Relaxed structures from a DFT study of a regular Al-O bond near the interface of Al2O3 on In-terminated InP(001)

They can include metastable forms and reference structures, such as a clean host or a free molecule. Learned potentials proposed many of the starting structures, and made any amorphous part.

A reaction's end (Al58H4In56O98P48), relaxed in r2SCAN:
264
Lattice="11.8136 0 0 0 11.8136 0 0.3338 0.4991 31.6408" pbc="T T T"
In 0.51 0.134 0.076
In 8.984 3.054 0.137
O 7.89 10.851 0.111
In 2.76 3.312 0.217
In 11.498 6.303 0.163
In 6.063 0.047 0.421
In 8.927 9.237 0.914
In 2.942 9.087 1.007
P 4.517 4.767 1.534
P 7.409 1.788 1.692
P 10.283 4.652 1.688
P 1.545 1.724 1.819
P 1.353 7.412 1.839
P 7.311 7.496 1.76
P 10.647 10.792 1.857
P 4.551 10.65 2.036
In 5.896 3.293 3.13
In 8.966 0.323 3.194
In 11.824 3.212 3.178
In 3.066 6.081 3.21
In 8.847 6.105 3.243
In 0.05 9.122 3.308
In 2.977 0.345 3.383
In 5.98 9.003 3.363
P 4.545 1.798 4.733
P 10.369 1.791 4.739
P 1.547 4.635 4.678
P 7.381 4.656 4.729
P 10.361 7.597 4.703
P 7.507 10.587 4.674
P 4.421 7.598 4.773
P 1.553 10.574 4.784
In 6.007 0.247 6.16
In 11.845 0.268 6.184
In 3.011 3.206 6.209
In 8.886 3.225 6.218
In 0.079 6.144 6.152
In 5.948 6.145 6.22
In 8.933 9.107 6.192
In 3.009 9.117 6.263
P 1.531 1.724 7.669
P 7.442 1.72 7.687
P 4.475 4.677 7.694
P 10.403 4.696 7.657
P 1.514 7.623 7.682
P 7.436 7.647 7.666
P 4.517 10.61 7.67
P 10.393 10.59 7.671
In 3.016 0.256 9.145
In 11.869 3.21 9.139
In 8.935 6.179 9.132
In 8.928 0.252 9.158
In 5.966 3.206 9.156
In 3.004 6.158 9.151
In 5.968 9.122 9.154
In 11.856 9.11 9.151
P 4.482 1.741 10.627
P 10.409 1.732 10.628
P 1.515 4.703 10.623
P 7.462 4.699 10.604
P 4.499 7.617 10.616
P 10.403 7.627 10.642
P 1.518 10.599 10.613
P 7.448 10.591 10.627
In 2.971 9.073 12.044
In 5.995 0.289 12.089
In 11.872 0.255 12.129
In 3.001 3.235 12.077
In 8.95 3.243 12.085
In 6.005 6.169 12.107
In 11.873 6.154 12.145
In 8.912 9.102 12.098
P 4.472 10.559 13.444
P 1.512 1.808 13.573
P 7.473 1.792 13.553
P 4.519 4.67 13.556
P 10.401 4.678 13.635
P 7.49 7.611 13.612
P 1.521 7.662 13.612
P 10.361 10.582 13.573
In 3.045 0.263 14.876
In 6.001 9.198 14.944
In 8.913 0.292 15.034
In 3.044 6.148 14.996
In 5.979 3.212 15.075
In 11.725 9.036 15.1
In 11.818 3.188 15.161
In 8.994 6.174 15.171
P 1.407 10.764 16.325
P 4.695 1.439 16.419
P 4.601 7.627 16.425
P 1.672 4.635 16.527
P 7.299 10.767 16.46
P 10.425 1.607 16.635
P 7.485 4.608 16.623
P 10.548 7.476 16.74
In 2.972 9.187 17.432
In 8.851 9.114 17.521
In 3.068 2.822 17.635
In 6.326 6.461 17.913
In 8.897 2.964 18.142
In 0.341 0.391 18.186
O 1.507 7.976 18.338
In 6.059 0.32 18.454
In 1.128 5.992 18.585
O 7.312 8.113 18.582
O 1.496 2.009 18.797
O 7.764 1.407 19.152
O 4.381 3.35 19.153
H 9.701 3.983 19.278
O 2.615 10.19 19.301
O 8.588 10.247 19.353
O 4.291 0.691 19.745
H 6.897 3.661 19.665
O 3.11 5.947 19.718
Al 1.27 8.992 19.745
H 7.283 4.288 19.778
O 5.591 10.244 19.783
O 5.8 6.026 19.916
Al 7.109 9.293 19.898
O 0.649 4.53 19.994
Al 4.462 4.857 19.998
O 11.372 9.317 19.976
O 11.511 11.763 20.109
Al 1.082 2.853 20.28
Al 10.062 10.635 20.32
Al 3.932 10.854 20.314
Al 4.34 2.23 20.749
O 11.841 6.969 20.726
Al 7.924 1.392 20.965
O 11.36 2.427 21.034
O 6.197 2.146 21.142
O 2.268 8.376 21.095
Al 2.959 6.812 21.233
O 9.484 0.425 21.343
O 2.563 2.902 21.25
O 7.095 8.247 21.379
Al 0.375 5.467 21.456
Al 6.099 6.751 21.534
Al 10.948 8.323 21.509
O 4.702 4.029 21.565
O 9.535 9.531 21.61
O 8.483 3.025 21.727
Al 11.324 0.76 21.809
O 3.156 10.656 21.995
Al 6.647 3.661 22.121
O 7.251 11.931 22.143
Al 10.204 3.224 22.159
O 2.045 5.616 22.213
O 4.444 6.876 22.159
O 4.223 1.178 22.352
O 10.839 4.862 22.421
O 6.851 5.445 22.504
O 1.191 0.881 22.558
Al 3.011 4.037 22.622
O 9.817 7.37 22.623
Al 2.124 9.273 22.637
Al 8.424 8.557 22.669
O 0.307 9.081 22.677
Al 5.899 1.054 22.811
Al 8.895 11.502 23.021
Al 2.814 12.131 23.005
O 10.789 11.459 23.236
O 10.917 2.285 23.479
O 6.429 2.671 23.577
Al 10.167 6.011 23.659
O 1.55 3.687 23.782
O 2.82 8.085 23.79
O 4.098 4.706 23.89
O 8.49 9.964 23.86
Al 0.965 2.007 23.975
Al 3.744 6.529 24.004
O 7.557 7.688 24.008
Al 11.727 10.22 23.995
O 8.745 1.1 24.165
Al 7.136 6.005 24.23
O 1.746 10.329 24.254
O 8.846 5.174 24.437
O 6.072 0.421 24.585
O 2.731 1.208 24.556
O 11.652 6.336 24.597
Al 7.244 1.73 24.809
O 5.262 6.841 24.843
Al 1.112 5.076 24.876
Al 10.216 1.619 25.113
Al 8.12 8.937 25.285
Al 2.348 8.958 25.261
O 12.003 1.394 25.431
Al 4.981 4.486 25.394
O 6.708 4.746 25.409
O 2.547 5.93 25.39
O 10.944 9.546 25.418
O 6.312 9.552 25.575
O 9.392 7.568 25.748
Al 8.44 4.12 25.897
Al 11.311 7.746 25.876
O 10.138 3.305 25.989
Al 5.361 8.152 26.045
Al 3.64 1.354 26.072
O 4.568 2.912 26.144
Al 6.032 11.225 26.053
O 7.747 2.491 26.257
O 1.193 8.294 26.389
O 3.682 8.723 26.369
O 9.672 0.45 26.498
O 0.987 4.254 26.46
O 4.516 11.772 26.748
O 8.539 9.705 26.894
Al 10.216 10.503 26.891
Al 0.709 0.949 27.012
O 4.454 5.287 27.001
Al 2.573 5.056 27.15
O 11.047 6.515 27.2
Al 9.281 6.631 27.238
O 6.518 7.439 27.237
O 12.021 11.147 27.245
O 2.349 1.41 27.32
Al 11.357 3.568 27.25
O 8.592 5.038 27.437
O 6.89 12.068 27.404
Al 8.372 1.277 27.599
Al 2.554 8.057 27.754
Al 4.775 3.61 27.905
O 11.499 1.973 28.055
O 1.883 6.396 28.113
Al 5.516 6.304 28.257
Al 7.613 8.848 28.253
O 3.035 3.764 28.378
O 10.766 9.411 28.422
O 4.114 7.512 28.544
Al 5.349 12.122 28.535
O 4.854 2.037 28.631
O 6.117 4.606 28.647
Al 12.042 6.113 28.562
O 6.036 9.674 28.609
O 8.802 7.464 28.659
O 8.525 2.666 28.769
O 11.63 4.411 28.828
Al 0.372 10.34 28.779
Al 3.036 1.888 28.949
Al 7.848 4.247 28.91
O 1.963 9.493 28.862
O 9.186 12.113 29.041
O 3.651 11.915 29.342
Al 10.638 1.202 29.431
Al 5.136 8.536 29.563
Al 9.972 8.388 29.68
O 11.433 7.098 29.807
O 8.43 9.53 29.765
O 6.101 7.084 29.915
O 11.773 11.69 29.905
Al 2.987 10.475 29.977
Al 8.022 11.2 30.001
O 6.419 12.003 30.018
O 1.716 2.134 30.153
Al 0.55 3.481 30.179
O 8.109 4.84 30.608
O 10.895 2.469 30.733
O 4.142 9.348 30.716
H 4.28 2.985 30.873
O 1.271 4.733 31.188
O 10.361 8.452 31.427
O 2.092 10.821 31.442
In 6.789 6.222 31.638

A reaction's end (Al58H4In56O98P48), relaxed in r2SCAN:
264
Lattice="11.8136 0 0 0 11.8136 0 0.3338 0.4991 31.6408" pbc="T T T"
In 6.457 5.731 0
In 0.514 0.136 0.079
In 8.985 3.062 0.144
O 7.893 10.848 0.113
In 2.763 3.321 0.221
In 11.501 6.312 0.16
In 6.07 0.048 0.431
In 8.938 9.241 0.921
In 2.947 9.092 1.007
P 4.523 4.773 1.537
P 7.415 1.792 1.696
P 10.29 4.66 1.687
P 1.551 1.73 1.82
P 1.358 7.418 1.839
P 7.319 7.502 1.762
P 10.655 10.799 1.861
P 4.554 10.654 2.039
In 5.904 3.3 3.135
In 8.975 0.332 3.2
In 11.832 3.221 3.18
In 3.073 6.09 3.212
In 8.858 6.113 3.246
In 0.061 9.129 3.311
In 2.986 0.356 3.387
In 5.989 9.011 3.366
P 4.555 1.807 4.737
P 10.379 1.802 4.741
P 1.556 4.644 4.68
P 7.392 4.664 4.729
P 10.371 7.605 4.705
P 7.516 10.595 4.676
P 4.431 7.606 4.773
P 1.563 10.583 4.786
In 6.02 0.258 6.165
In 11.858 0.28 6.185
In 3.022 3.219 6.213
In 8.899 3.237 6.223
In 0.092 6.156 6.158
In 5.963 6.157 6.219
In 8.944 9.118 6.195
In 3.021 9.129 6.266
P 1.544 1.735 7.67
P 7.455 1.732 7.69
P 4.489 4.694 7.692
P 10.416 4.709 7.662
P 1.529 7.635 7.685
P 7.448 7.657 7.668
P 4.529 10.622 7.674
P 10.406 10.602 7.67
In 11.888 3.224 9.142
In 8.95 6.195 9.137
In 3.028 0.27 9.15
In 8.947 0.266 9.159
In 5.976 3.222 9.154
In 3.028 6.18 9.156
In 5.981 9.133 9.158
In 11.871 9.127 9.153
P 10.43 1.744 10.629
P 4.491 1.761 10.626
P 1.547 4.713 10.617
P 7.467 4.716 10.603
P 4.511 7.642 10.633
P 10.421 7.644 10.643
P 1.53 10.614 10.618
P 7.463 10.605 10.623
In 6.006 0.304 12.077
In 11.894 0.273 12.14
In 3.019 3.252 12.094
In 8.959 3.257 12.072
In 6.015 6.184 12.117
In 11.914 6.174 12.129
In 2.983 9.102 12.067
In 8.929 9.122 12.097
P 7.494 1.791 13.539
P 4.478 10.611 13.458
P 1.532 1.823 13.595
P 4.535 4.685 13.577
P 10.434 4.69 13.591
P 7.508 7.633 13.607
P 1.543 7.669 13.624
P 10.374 10.604 13.579
In 3.08 0.312 14.931
In 5.997 9.215 14.928
In 8.921 0.306 15.048
In 3.068 6.163 15.038
In 6.048 3.243 15.059
In 9.075 6.215 15.122
In 11.748 9.063 15.096
In 11.793 3.191 15.152
P 1.428 10.78 16.335
P 4.637 7.656 16.418
P 4.71 1.532 16.499
P 1.612 4.651 16.511
P 7.289 10.78 16.451
P 7.625 4.633 16.559
P 10.414 1.625 16.66
P 10.563 7.515 16.739
In 2.981 9.175 17.422
In 8.81 9.1 17.511
In 3.02 2.905 17.675
H 5.507 3.913 17.777
In 6.331 6.39 17.899
O 4.865 4.598 18.008
In 0.317 0.375 18.185
In 8.88 2.978 18.164
O 1.51 7.961 18.322
In 6.053 12.094 18.463
In 1.105 5.983 18.586
O 7.278 8.098 18.572
O 1.452 1.99 18.805
O 7.729 1.412 19.152
O 2.615 10.165 19.303
H 3.793 3.127 19.374
H 9.558 3.985 19.387
O 8.567 10.229 19.355
O 3.126 5.907 19.675
Al 1.272 8.972 19.729
O 4.267 0.684 19.797
Al 4.513 4.824 19.786
O 5.583 10.238 19.787
Al 7.093 9.259 19.897
O 0.667 4.498 20.004
O 5.911 5.941 19.96
O 11.379 9.301 19.98
O 11.483 11.747 20.111
Al 1.06 2.813 20.298
Al 10.046 10.61 20.316
Al 3.919 10.829 20.323
O 11.798 6.932 20.701
Al 4.255 2.125 20.913
Al 7.889 1.374 20.959
O 11.331 2.403 21.042
O 6.151 2.135 21.131
O 2.255 8.308 21.072
Al 2.989 6.754 21.189
O 9.454 0.41 21.348
O 2.501 2.8 21.344
O 4.64 3.985 21.391
Al 0.354 5.445 21.448
O 7.086 8.222 21.386
Al 6.11 6.703 21.54
Al 10.938 8.298 21.499
O 9.529 9.501 21.602
O 8.446 3.014 21.712
Al 11.297 0.736 21.814
O 3.137 10.603 21.989
Al 6.644 3.628 22.112
O 7.226 11.912 22.144
Al 10.175 3.204 22.158
O 2.034 5.599 22.186
O 4.446 6.862 22.152
O 4.202 1.084 22.44
O 10.821 4.84 22.42
O 6.82 5.395 22.537
O 1.157 0.822 22.591
Al 2.956 4.032 22.605
O 9.811 7.351 22.63
Al 2.119 9.213 22.605
Al 8.414 8.534 22.665
O 0.306 9.05 22.677
Al 5.889 0.999 22.86
Al 8.874 11.489 23.024
Al 2.755 12.021 23.084
O 10.76 11.432 23.234
O 10.893 2.269 23.48
O 6.409 2.636 23.571
Al 10.16 5.993 23.664
O 1.521 3.68 23.786
O 4.11 4.671 23.821
O 2.812 8.06 23.785
O 8.472 9.945 23.852
Al 0.952 1.991 23.976
Al 3.743 6.506 23.962
O 7.543 7.662 24.011
Al 11.724 10.207 23.979
O 8.729 1.091 24.168
Al 7.133 5.976 24.238
O 1.768 10.335 24.224
O 8.84 5.158 24.447
O 6.083 0.395 24.613
O 2.697 1.188 24.586
O 11.649 6.322 24.597
Al 7.234 1.724 24.823
O 5.243 6.794 24.845
Al 1.1 5.059 24.884
Al 10.201 1.613 25.119
Al 2.355 8.951 25.246
Al 8.109 8.92 25.28
O 11.986 1.395 25.437
Al 4.955 4.503 25.377
O 6.694 4.72 25.414
O 2.566 5.882 25.366
O 10.95 9.54 25.409
O 6.301 9.531 25.573
O 9.391 7.561 25.742
Al 8.429 4.11 25.911
Al 11.309 7.739 25.869
O 10.127 3.299 25.997
Al 5.356 8.123 26.037
Al 3.627 1.353 26.086
O 4.544 2.922 26.132
Al 6.029 11.2 26.081
O 7.739 2.48 26.269
O 1.196 8.287 26.37
O 3.683 8.712 26.357
O 9.662 0.442 26.501
O 0.977 4.251 26.471
O 4.511 11.77 26.757
O 8.533 9.698 26.884
Al 10.213 10.497 26.883
Al 0.701 0.949 27.015
O 4.448 5.287 27.005
Al 2.571 5.046 27.152
O 11.045 6.515 27.198
Al 9.279 6.627 27.236
O 6.514 7.422 27.231
O 12.019 11.144 27.239
O 2.339 1.409 27.336
Al 11.345 3.563 27.259
O 8.587 5.036 27.443
O 6.887 12.057 27.421
Al 8.368 1.27 27.612
Al 2.553 8.056 27.748
Al 4.773 3.611 27.896
O 11.489 1.97 28.061
O 1.879 6.396 28.099
Al 7.611 8.845 28.249
Al 5.511 6.299 28.262
O 3.033 3.763 28.382
O 10.762 9.412 28.415
O 4.11 7.511 28.542
Al 5.344 12.125 28.546
O 4.851 2.038 28.623
O 6.112 4.603 28.649
Al 12.04 6.112 28.56
O 6.033 9.668 28.598
O 8.8 7.463 28.655
O 8.518 2.666 28.774
O 11.623 4.411 28.834
Al 0.369 10.341 28.776
Al 7.843 4.246 28.918
O 1.962 9.495 28.853
Al 3.033 1.893 28.958
O 9.184 12.114 29.05
Al 10.636 1.2 29.44
O 3.65 11.92 29.352
Al 5.132 8.535 29.559
Al 9.969 8.391 29.676
O 11.434 7.102 29.802
O 8.425 9.529 29.758
O 6.098 7.084 29.914
O 11.774 11.688 29.904
Al 2.983 10.475 29.976
Al 8.019 11.198 30.005
O 6.414 11.999 30.027
O 1.711 2.137 30.159
Al 0.546 3.484 30.186
O 8.107 4.844 30.611
O 10.893 2.47 30.739
O 4.141 9.35 30.711
H 4.273 2.997 30.862
O 1.273 4.741 31.186
O 10.363 8.46 31.422
O 2.089 10.818 31.441

A reaction's end (Al58H4In56O98P48), relaxed in HSE06:
264
Lattice="11.8136 0 0 0 11.8136 0 0.3338 0.4991 31.6408" pbc="T T T"
In 6.421 5.71 0
In 0.504 0.12 0.069
In 8.969 3.058 0.141
O 7.864 10.811 0.099
In 2.737 3.314 0.227
In 11.474 6.31 0.164
In 6.064 0.02 0.427
In 8.913 9.219 0.905
In 2.927 9.082 0.979
P 4.508 4.744 1.552
P 7.407 1.767 1.691
P 10.278 4.646 1.687
P 1.532 1.707 1.813
P 1.347 7.413 1.834
P 7.306 7.476 1.763
P 10.631 10.771 1.854
P 4.538 10.629 2.031
In 5.894 3.268 3.133
In 8.96 0.306 3.196
In 11.815 3.197 3.173
In 3.054 6.074 3.207
In 8.84 6.089 3.245
In 0.039 9.11 3.308
In 2.969 0.329 3.374
In 5.97 8.986 3.356
P 4.531 1.78 4.728
P 10.362 1.777 4.734
P 1.535 4.625 4.67
P 7.373 4.64 4.725
P 10.352 7.585 4.7
P 7.492 10.572 4.669
P 4.413 7.584 4.767
P 1.543 10.564 4.778
In 0.068 6.132 6.146
In 5.995 0.232 6.153
In 11.838 0.257 6.179
In 2.999 3.195 6.198
In 8.879 3.209 6.211
In 5.939 6.13 6.212
In 8.92 9.095 6.185
In 2.998 9.103 6.252
P 10.392 4.684 7.648
P 1.521 1.715 7.66
P 7.43 1.707 7.676
P 4.464 4.665 7.683
P 1.504 7.611 7.672
P 7.425 7.633 7.657
P 4.504 10.596 7.66
P 10.381 10.579 7.661
In 3.005 0.244 9.131
In 8.916 0.24 9.145
In 5.955 3.194 9.142
In 11.859 3.201 9.128
In 2.992 6.146 9.139
In 8.924 6.166 9.12
In 5.956 9.109 9.14
In 11.845 9.1 9.138
P 4.47 1.729 10.61
P 10.396 1.724 10.612
P 1.505 4.691 10.611
P 7.451 4.687 10.591
P 4.485 7.607 10.601
P 10.39 7.618 10.627
P 1.507 10.588 10.599
P 7.433 10.581 10.611
In 2.96 9.065 12.03
In 11.861 0.25 12.107
In 5.98 0.279 12.072
In 2.989 3.22 12.062
In 8.936 3.23 12.071
In 11.862 6.147 12.126
In 5.99 6.158 12.085
In 8.896 9.091 12.079
P 4.455 10.555 13.431
P 7.457 1.78 13.536
P 4.51 4.656 13.534
P 10.345 10.58 13.543
P 1.502 1.793 13.56
P 10.387 4.673 13.613
P 7.467 7.606 13.59
P 1.509 7.654 13.596
In 3.028 0.247 14.873
In 5.981 9.192 14.926
In 8.895 0.276 15.01
In 3.04 6.139 14.968
In 5.965 3.2 15.058
In 11.804 3.183 15.132
In 8.974 6.171 15.141
In 11.705 9.041 15.066
P 1.384 10.755 16.321
P 4.69 1.424 16.405
P 4.579 7.621 16.405
P 7.281 10.759 16.442
P 1.686 4.605 16.496
P 10.403 1.61 16.599
P 7.466 4.607 16.6
P 10.522 7.484 16.692
In 2.93 9.158 17.416
In 8.822 9.098 17.491
In 3.068 2.797 17.63
In 6.302 6.453 17.897
In 8.866 2.948 18.111
In 0.307 0.413 18.156
O 1.494 7.93 18.339
In 6.051 0.301 18.444
In 1.191 5.939 18.562
O 7.289 8.099 18.558
O 1.482 2.009 18.783
O 7.746 1.392 19.139
O 4.363 3.332 19.154
H 9.677 3.95 19.254
O 2.631 10.134 19.29
O 8.597 10.209 19.331
O 4.291 0.67 19.736
H 6.887 3.637 19.669
O 3.117 5.925 19.722
H 7.271 4.271 19.763
Al 1.27 8.944 19.75
O 5.603 10.24 19.774
O 5.796 6.002 19.9
Al 7.11 9.272 19.881
O 0.647 4.524 19.985
Al 4.464 4.832 20.005
O 11.388 9.311 19.993
O 11.485 11.761 20.065
Al 1.083 2.845 20.275
Al 10.062 10.61 20.306
Al 3.933 10.831 20.299
Al 4.338 2.209 20.747
O 11.851 6.97 20.741
Al 7.923 1.379 20.954
O 11.363 2.415 21.03
O 6.196 2.133 21.134
O 2.28 8.356 21.097
O 2.561 2.888 21.247
Al 2.959 6.79 21.237
O 9.481 0.406 21.328
Al 0.37 5.46 21.448
O 7.094 8.222 21.361
Al 6.1 6.728 21.52
Al 10.952 8.314 21.515
O 4.7 4.007 21.566
O 9.53 9.509 21.595
O 8.486 3.008 21.712
Al 11.32 0.74 21.782
O 3.148 10.648 21.979
Al 6.653 3.64 22.112
O 4.448 6.853 22.15
O 7.256 11.927 22.139
Al 10.204 3.208 22.152
O 2.042 5.595 22.207
O 4.228 1.158 22.346
O 10.835 4.85 22.41
O 1.185 0.869 22.547
O 6.853 5.426 22.491
Al 3.006 4.024 22.62
O 9.815 7.359 22.621
Al 2.126 9.263 22.629
Al 8.421 8.54 22.656
O 0.312 9.065 22.68
Al 5.904 1.043 22.806
Al 8.901 11.488 23.006
Al 2.809 12.123 22.992
O 10.795 11.439 23.206
O 10.913 2.281 23.478
O 6.443 2.651 23.565
Al 10.166 6 23.653
O 1.548 3.674 23.778
O 2.826 8.072 23.776
O 8.488 9.947 23.841
O 4.093 4.7 23.883
Al 0.953 1.996 23.961
Al 3.744 6.517 23.996
O 7.548 7.677 23.998
Al 11.731 10.211 23.985
O 8.76 1.077 24.16
Al 7.143 5.99 24.216
O 1.751 10.313 24.241
O 8.844 5.168 24.433
O 2.726 1.198 24.544
O 6.083 0.41 24.581
O 11.647 6.323 24.593
Al 7.26 1.711 24.792
O 5.254 6.827 24.846
Al 1.11 5.066 24.865
Al 10.21 1.622 25.117
Al 2.347 8.94 25.243
Al 8.118 8.931 25.272
O 11.996 1.391 25.423
Al 4.974 4.503 25.393
O 6.705 4.739 25.396
O 2.545 5.919 25.379
O 10.947 9.545 25.41
O 6.309 9.549 25.577
O 9.39 7.564 25.737
Al 8.435 4.117 25.897
Al 11.307 7.742 25.867
O 10.136 3.308 25.989
Al 5.358 8.146 26.041
Al 3.632 1.363 26.063
O 4.553 2.926 26.138
Al 6.031 11.226 26.057
O 7.757 2.481 26.234
O 1.191 8.287 26.372
O 3.677 8.72 26.353
O 9.669 0.451 26.503
O 0.978 4.26 26.452
O 4.52 11.792 26.743
O 8.541 9.701 26.876
Al 10.216 10.502 26.881
Al 0.698 0.954 27.006
O 4.443 5.294 27
Al 2.561 5.06 27.141
Al 11.354 3.573 27.247
O 11.039 6.524 27.198
Al 9.275 6.633 27.228
O 6.509 7.437 27.237
O 12.011 11.155 27.243
O 2.339 1.411 27.309
O 8.581 5.043 27.432
O 6.885 12.072 27.408
Al 8.368 1.282 27.596
Al 2.548 8.061 27.74
Al 4.757 3.619 27.896
O 11.492 1.979 28.05
O 1.877 6.403 28.102
Al 7.616 8.85 28.238
Al 5.504 6.308 28.255
O 3.018 3.769 28.362
O 10.767 9.415 28.415
O 4.107 7.521 28.529
Al 5.342 12.149 28.532
O 4.837 2.053 28.632
O 6.102 4.611 28.637
Al 12.038 6.119 28.556
O 8.798 7.465 28.649
O 6.048 9.666 28.614
O 8.502 2.676 28.749
O 11.632 4.416 28.821
O 1.956 9.505 28.844
Al 0.366 10.35 28.773
Al 3.02 1.898 28.938
Al 7.83 4.25 28.906
O 9.171 12.132 29.05
O 3.647 11.923 29.327
Al 10.631 1.208 29.425
Al 5.132 8.534 29.551
Al 9.968 8.392 29.665
O 8.437 9.536 29.738
O 11.435 7.097 29.808
O 6.069 7.072 29.925
O 11.76 11.694 29.903
Al 2.986 10.481 29.955
Al 8.004 11.197 29.984
O 6.406 12.013 30.021
O 1.697 2.127 30.139
Al 0.538 3.478 30.175
O 8.076 4.824 30.616
O 10.871 2.482 30.721
O 4.131 9.349 30.697
H 4.24 3.028 30.844
O 1.257 4.718 31.195
O 10.339 8.442 31.415
O 2.091 10.822 31.42
